Simulation summary

Task: estimate the DFT (r2SCAN) result for C2HfPa [R-3m].
Answer: density 12.41 g/cm³, energy above the convex hull of competing phases 47 meV per atom, cohesive energy (E_coh) 7.78 eV per atom and density of states at the Fermi level 0.43 per eV per atom

Task: estimate the DFT (r2SCAN) result for MgN4Ta2Zr [P-3m1].
Answer: magnetic moment 0.0 Bohr magnetons per atom

Q: What does r2SCAN+U give for DyCu31O48 [R3]?
A: The elastic shear modulus is 90 GPa and the Young's modulus (Y) is 234 GPa.

Q: What does DFT (r2SCAN) give for N2Ti3 [Fddd]?
A: The incompressibility is 215 GPa.

Task: estimate the HSE06+D3 result for ClF2Ga [P4212].
Answer: formation energy from the elements -2.2 eV per atom

Q: What does DFT (r2SCAN) give for rhombohedral AlBiO3?
A: The density is 8.47 g/cm³ and the cohesive energy (E_coh) is 5.14 eV per atom.
In the lab, it shows a density of 8.201 g/cm³ (perovskite, from unit-cell volume).

Q: What does the study of a defect (r2SCAN, against HSE06's band edges) give for H_i in Cu3PS4 (copper(I) tetrathiophosphate) [I-42m]?
A: The ΔH_f of the defect at E_F = E_VBM + E_g/2 in its most favorable growth limit is 1.96 eV.

Q: What does DFT (r2SCAN) give for BaO6V2W [P-62m]?
A: The density is 6.52 g/cm³ and the cohesive energy (E_coh) is 6.28 eV per atom.

Q: What does DFT (r2SCAN) give for KN8Sc4Zr3 [R-3m]?
A: The V/N is 12 Å³ per atom.

Q: What does r2SCAN+U give for Cu6Nb9OPb6 [Immm]?
A: The magnetic moment is 0.0 Bohr magnetons per atom.

Task: estimate the DFT (r2SCAN) result for Ge2Mo4Sc2Si2Y [Immm].
Answer: mean formation energy of a set of vacancies 2.39 eV

Q: What does DFT (r2SCAN) give for the (111) surface plane of Lu2O2(CO3) (lutetium dioxycarbonate) [C2/c]?
A: The surface energy σ is 1.2 J/m².

Task: estimate the DFT (r2SCAN) result for ZrTi3Si2 [Fmm2].
Answer: mean formation energy of a set of vacancies 2.88 eV

Q: What does r2SCAN+rVV10 give for Cd4MgTe5 [I-4m2]?
A: The hydrogenic donor binding energy is 17.9 meV, the effective donor Bohr radius a_D is 41.6 Å and the static relative permittivity ε_r screening a point charge is 9.7.

Q: What does DFT (r2SCAN) give for Ba2C3Gd2ISi6W6 [P4/mmm]?
A: The density is 8.69 g/cm³, the energy above the convex hull of competing phases is 74 meV per atom, the cohesive energy (E_coh) is 6.06 eV per atom and the density of states at the Fermi level is 0.36 per eV per atom.

Q: What does DFT (r2SCAN) give for neutral V_O in AcO3Ru [Pnma] (O-rich conditions)?
A: The E_form is 4.2 eV.

Q: What does hybrid DFT (HSE06) give for KNa(HNO3)4(NO3)2 [P1]?
A: The computed direct band gap is 5.14 eV.

Task: estimate the r2SCAN, against HSE06's band edges result for O_i in CaHf2O7Si [Cmcm].
Answer: donor ionization energy 4.89 eV, acceptor ionisation energy (E_A − E_V) 2.43 eV and ionization energy of the deepest defect level, measured from the nearer band edge 2.59 eV

Q: What does DFT (r2SCAN) give for the AlCo3Ir4 (112) surface [P4/mmm] (remark: on (112), O next to Al and Ir, H to Co and Ir)?
A: The r2SCAN energy of H2O fragments coadsorbed on neighboring sites is -0.74 eV.

Task: estimate the DFT (r2SCAN) result for the MgPt2Sn3 (111) surface [Pn-3m].
Answer: work function 4.2 eV

Task: estimate the DFT (r2SCAN) result for O10RbV4 [Immm].
Answer: density 2.39 g/cm³, energy above the convex hull of competing phases 12 meV per atom, cohesive energy (E_coh) 5.73 eV per atom and density of states at the Fermi level 0.12 per eV per atom

Task: estimate the DFT (r2SCAN) result for the (010) surface of Cu2Mo4O13 [P-1].
Answer: ionization potential (IP) 6.8 eV

Task: estimate the r2SCAN, against HSE06's band edges result for interstitial H in Be2TeSe [Pna21].
Answer: donor ionization energy 2.41 eV, acceptor ionisation energy (E_A − E_V) 1.05 eV, ionization energy of the deepest defect level, measured from the nearer band edge 1.05 eV and formation energy of H_i⁺ at the VBM 1.29 eV

Task: estimate the DFT (r2SCAN) result for CsTa8B2Te8 [P422].
Answer: V/N 27 Å³ per atom